DFT results

Al2As4Ca3 [C2/c] by r²SCAN → root-mean-square displacement of Ca along one axis at 298 K 0.113 angstrom, root-mean-square displacement of Al along one axis at 298 K 0.090 angstrom, root-mean-square displacement of As along one axis at 298 K 0.091 angstrom